Computed values

- Sr2CdPAs [P21/m, no. 11]: HSE06 mean nearest-neighbour (NN) distance of cadmium for a coordination number of 3 2.694 Å
- Ba2Cd3Ag [R-3m, no. 166]: PBEsol (ρλ)_ab 12.34 10⁻¹⁶ Ω m², ρλ along the c-axis 15.09 10⁻¹⁶ Ω m², Poisson's ratio ν_H in the Hill approximation 0.344, longitudinal sound velocity v_l (polycrystalline) 2.741 km s⁻¹, transverse acoustic velocity v_T in polycrystalline form 1.335 km s⁻¹, Debye temperature from elastic constants 147.4 K
- Mn2CoSn [F-43m, no. 216], (111) plane strained biaxially by +1%: AM05 mean density of states in a window of roughly ±0.2 eV centred on E_F 1.272 states/eV per atom, avg. Fermi velocity v_F 2.167 10⁵ m/s
- TaMoW6 [Cmmm, no. 65]: PBEsol bulk modulus K 305 GPa